formula  case  functional  remark  result
the reaction HCOOH* → CHOH* + O* on Mo(321) precovered with 10.8 F per nm²  1.11 nm² cell  harmonic transition-state theory on RPBE//rev-vdW-DF2  the reactant is unbound in this method, so this means little  base-10 logarithm of the forward reaction rate constant in s⁻¹ at 200 °C 6.3; base-10 logarithm of the forward reaction rate constant in s⁻¹ at 300 °C 7.3; base-10 logarithm of the forward reaction rate constant in s⁻¹ at 400 °C 8.0
the reaction HI* → H* + I* on Rh(111) precovered with 1.9 (Cp) per nm²  1.57 nm² cell  harmonic transition-state theory on RPBE//rev-vdW-DF2  the saddle is mainly another motion than the bond's breaking; the reactant is unbound in this method, so this means little  base-10 logarithm of the forward reaction rate constant in s⁻¹ at 200 °C 12.1; base-10 logarithm of the forward reaction rate constant in s⁻¹ at 300 °C 12.2; base-10 logarithm of the forward reaction rate constant in s⁻¹ at 400 °C 12.3
bond scission in SiHN(C(CH3)(NCH(CH3)2))(CH(CH3)2)* giving iPr-amd* + SiH* on CoSi2(110) with mixed Co/Si termination  iPr-amd: N,N'-diisopropylacetamidinate  harmonic transition-state theory on rev-vdW-DF2  this method missed its lab check on barriers; the barrier may be too low, as DFT didn't follow the whole path  base-10 logarithm of the forward reaction rate constant in s⁻¹ at 200 °C 7.6; base-10 logarithm of the forward reaction rate constant in s⁻¹ at 300 °C 8.7; base-10 logarithm of the forward reaction rate constant in s⁻¹ at 400 °C 9.4; 300 °C reverse rate constant per site at unit coverages, log10(k/s⁻¹) 3.0
the reaction RuCl2(CO)3* → RuCl(CO)3* + Cl* on Ru(0001) precovered with 11.8 Si per nm²  1.02 nm² cell  harmonic transition-state theory on optB88-vdW//rev-vdW-DF2  the same calculation in rev-vdW-DF2 missed its lab check on clean surfaces' barriers; the surface itself rearranges; an adsorbed state may be short-lived; it may split as it lands; the layer has a lower arrangement that the search missed; an earlier saddle may be higher; may be too fast, as any rise to the separated fragments isn't counted  base-10 logarithm of the forward reaction rate constant in s⁻¹ at 200 °C 11.2; base-10 logarithm of the forward reaction rate constant in s⁻¹ at 300 °C 11.5; base-10 logarithm of the forward reaction rate constant in s⁻¹ at 400 °C 11.7
P(CH3)2* dissociating to PCH3* + CH3* on Al/Cu-terminated η2 CuAl(001) in the b < c < a axis convention  -  harmonic transition-state theory on r2SCAN+rVV10//rev-vdW-DF2  the same calculation in rev-vdW-DF2 missed its lab check on barriers  base-10 logarithm of the forward reaction rate constant in s⁻¹ at 200 °C -6.3; base-10 logarithm of the forward reaction rate constant in s⁻¹ at 300 °C -2.9; base-10 logarithm of the forward reaction rate constant in s⁻¹ at 400 °C -0.4; 300 °C reverse rate constant per site at unit coverages, log10(k/s⁻¹) -5.5
SiH3CH3* → CH3* + SiH3* over NiSi(111) terminated by Ni and Si, cyclopentadienyl precoverage 1.9 nm⁻²  1.54 nm² cell  harmonic transition-state theory on rev-vdW-DF2  this method missed its lab check on clean surfaces' barriers; an adsorbed state may be short-lived; only an estimate, as no saddle converged  base-10 logarithm of the forward reaction rate constant in s⁻¹ at 200 °C 0.5; base-10 logarithm of the forward reaction rate constant in s⁻¹ at 300 °C 2.2; base-10 logarithm of the forward reaction rate constant in s⁻¹ at 400 °C 3.4
Si3H8* → SiH3SiH2SiH2* + H* on Si-terminated C54-TiSi2(111) with preadsorbed CH3 at 10.3 nm⁻²  1.36 nm² cell  harmonic transition-state theory on optB88-vdW//rev-vdW-DF2  the same calculation in rev-vdW-DF2 missed its lab check on clean surfaces' barriers; the surface itself rearranges; it may split as it lands; the layer has a lower arrangement that the search missed; the layer rearranges into a lower form than its reference; may include a further rebuilding of the surface; the barrier may be too low, as DFT didn't follow the whole path  base-10 logarithm of the forward reaction rate constant in s⁻¹ at 200 °C -7.4; base-10 logarithm of the forward reaction rate constant in s⁻¹ at 300 °C -4.0; base-10 logarithm of the forward reaction rate constant in s⁻¹ at 400 °C -1.6
the reaction HfH(NH2)Cl2* → HfH(NH2)Cl* + Cl* on Hf/N-terminated HfN(100)  -  harmonic transition-state theory on RPBE//rev-vdW-DF2  -  base-10 logarithm of the forward reaction rate constant in s⁻¹ at 200 °C 3.7; base-10 logarithm of the forward reaction rate constant in s⁻¹ at 300 °C 5.3; base-10 logarithm of the forward reaction rate constant in s⁻¹ at 400 °C 6.4; 300 °C reverse rate constant per site at unit coverages, log10(k/s⁻¹) 9.1
reaction Mo((CH3)3CN)2(N(CH3)2)2* → Mo((CH3)3CN)2(N(CH3)2)* + N(CH3)2* on Si-terminated tetragonal MoSi2(112) precovered with 3.6 I per nm²  1.65 nm² cell  harmonic transition-state theory on RPBE//rev-vdW-DF2  no saddle was found on the path; may be too fast, as any rise to the separated fragments isn't counted; the reactant is unbound in this method, so this means little  base-10 logarithm of the forward reaction rate constant in s⁻¹ at 200 °C 1.9; base-10 logarithm of the forward reaction rate constant in s⁻¹ at 300 °C 4.0; base-10 logarithm of the forward reaction rate constant in s⁻¹ at 400 °C 5.5
splitting of CH3NH* into CH3* and NH* on the Ni2Al3(10-11) surface with aluminum as the outermost layer  -  harmonic transition-state theory on optB88-vdW//rev-vdW-DF2  the same calculation in rev-vdW-DF2 missed its lab check on barriers  base-10 logarithm of the forward reaction rate constant in s⁻¹ at 200 °C -7.8; base-10 logarithm of the forward reaction rate constant in s⁻¹ at 300 °C -4.0; base-10 logarithm of the forward reaction rate constant in s⁻¹ at 400 °C -1.3; 300 °C reverse rate constant per site at unit coverages, log10(k/s⁻¹) -13.1
Al(N(CH3)2)3* + RuCl4* → Al(N(CH3)2)3Cl* + RuCl3* on the Al/Ru-terminated RuAl(110) surface  -  harmonic transition-state theory on rev-vdW-DF2  this method missed its lab check on barriers; further bonds break past the saddle  log₁₀(k_1/s⁻¹), forward step, per site with θ = 1 for each adsorbed reactant, T = 200 °C 2.1; log₁₀(k_1/s⁻¹), forward step, per site with θ = 1 for each adsorbed reactant, T = 300 °C 4.2; log₁₀(k_1/s⁻¹), forward step, per site with θ = 1 for each adsorbed reactant, T = 400 °C 5.6; 300 °C reverse rate constant per site at unit coverages, log10(k/s⁻¹) 9.7
reaction CoCp2* → Co(Cp)* + (Cp)* on Co/Si-terminated CoSi(100)  -  harmonic transition-state theory on RPBE//rev-vdW-DF2  the path may rise further; only an estimate, as no saddle converged  base-10 logarithm of the forward reaction rate constant in s⁻¹ at 200 °C -2.9; base-10 logarithm of the forward reaction rate constant in s⁻¹ at 300 °C -0.1; base-10 logarithm of the forward reaction rate constant in s⁻¹ at 400 °C 1.9; 300 °C reverse rate constant per site at unit coverages, log10(k/s⁻¹) -10.2; log10 of the reaction probability per incident gas molecule at 300 °C -16.5
reaction IrCp(CO)2* + O* → Ir(cyclo[CCHCHCHCH])(CO)2* + OH* on Ir(111) precovered with 7.4 O per nm²  1.61 nm² cell  harmonic transition-state theory on rev-vdW-DF2  this method missed its lab check on clean surfaces' barriers; may be too fast, as any rise to the separated fragments isn't counted  log₁₀(k_1/s⁻¹), forward step, per site with θ = 1 for each adsorbed reactant, T = 200 °C -5.0; log₁₀(k_1/s⁻¹), forward step, per site with θ = 1 for each adsorbed reactant, T = 300 °C -1.9; log₁₀(k_1/s⁻¹), forward step, per site with θ = 1 for each adsorbed reactant, T = 400 °C 0.3
*AlH2(CH3) → *AlH(CH3) + *H on NiAl(100) (Al-terminated)  -  harmonic transition-state theory on rev-vdW-DF2  this method missed its lab check on barriers  base-10 logarithm of the forward reaction rate constant in s⁻¹ at 200 °C 9.5; base-10 logarithm of the forward reaction rate constant in s⁻¹ at 300 °C 10.2; base-10 logarithm of the forward reaction rate constant in s⁻¹ at 400 °C 10.7; 300 °C reverse rate constant per site at unit coverages, log10(k/s⁻¹) 8.6; log10 of the reaction probability per incident gas molecule at 300 °C 0.0
CNH2* → CNH* + H* on Al/Cu-terminated θ-CuAl2(101)  -  harmonic transition-state theory on rev-vdW-DF2  this method missed its lab check on barriers  base-10 logarithm of the forward reaction rate constant in s⁻¹ at 200 °C 4.8; base-10 logarithm of the forward reaction rate constant in s⁻¹ at 300 °C 6.3; base-10 logarithm of the forward reaction rate constant in s⁻¹ at 400 °C 7.4; 300 °C reverse rate constant per site at unit coverages, log10(k/s⁻¹) 3.8
the reaction SiH3SiH2* → SiH3* + SiH2* on Si-terminated Mo5Si3(110)  -  harmonic transition-state theory on rev-vdW-DF2  this method missed its lab check on barriers  base-10 logarithm of the forward reaction rate constant in s⁻¹ at 200 °C 9.3; base-10 logarithm of the forward reaction rate constant in s⁻¹ at 300 °C 9.9; base-10 logarithm of the forward reaction rate constant in s⁻¹ at 400 °C 10.3
reaction H2* → 2 H* on Si-terminated PtSi(011) (axes b < a < c) precovered with 5.1 H per nm²  1.58 nm² cell  harmonic transition-state theory on RPBE//rev-vdW-DF2  -  base-10 logarithm of the forward reaction rate constant in s⁻¹ at 200 °C 0.9; base-10 logarithm of the forward reaction rate constant in s⁻¹ at 300 °C 2.5; base-10 logarithm of the forward reaction rate constant in s⁻¹ at 400 °C 3.6; 300 °C reverse rate constant per site at unit coverages, log10(k/s⁻¹) 8.9; log10 of the reactive sticking coefficient at 300 °C, neglecting site blocking by the layer -10.0
the reaction TiCpCl3* → Ti(cyclo[CCHCHCHCH])Cl3* + H* on Al-terminated Al3Ti(110) precovered with 5.0 C2H5 per nm²  1.4 nm² cell  harmonic transition-state theory on optB88-vdW//rev-vdW-DF2  the same calculation in rev-vdW-DF2 missed its lab check on clean surfaces' barriers; the layer rearranges into a higher form than its reference, and a lower one may exist; may be too fast, as any rise to the separated fragments isn't counted  base-10 logarithm of the forward reaction rate constant in s⁻¹ at 200 °C -12.1; base-10 logarithm of the forward reaction rate constant in s⁻¹ at 300 °C -7.8; base-10 logarithm of the forward reaction rate constant in s⁻¹ at 400 °C -4.8; log10 of the reactive sticking coefficient at 300 °C, neglecting site blocking by the layer -19.8
SiH2CH3–H bond-breaking step SiH3CH3* → SiH2CH3* + H* on Ni-terminated δ-Ni2Si(100) (b < a < c) with 13.4 Si nm⁻² preadsorbed  1.05 nm² cell  harmonic transition-state theory on RPBE//rev-vdW-DF2  the surface itself rearranges; the reactant is unbound in this method, so this means little  base-10 logarithm of the forward reaction rate constant in s⁻¹ at 200 °C 5.1; base-10 logarithm of the forward reaction rate constant in s⁻¹ at 300 °C 6.2; base-10 logarithm of the forward reaction rate constant in s⁻¹ at 400 °C 7.0
surface reaction Ni(CH2CHCH2)2* → Ni(CH2CHCH2)(CH2CHCH)* + H* over Si-terminated NiSi2(111) with a preadsorbed H density of 7.8 per nm²  1.15 nm² cell  harmonic transition-state theory on RPBE//rev-vdW-DF2  the layer rearranges into a higher form than its reference, and a lower one may exist; the barrier may be too high, as the path starts above the reactants' lowest state; may be too fast, as any rise to the separated fragments isn't counted  base-10 logarithm of the forward reaction rate constant in s⁻¹ at 200 °C -5.0; base-10 logarithm of the forward reaction rate constant in s⁻¹ at 300 °C -1.9; base-10 logarithm of the forward reaction rate constant in s⁻¹ at 400 °C 0.3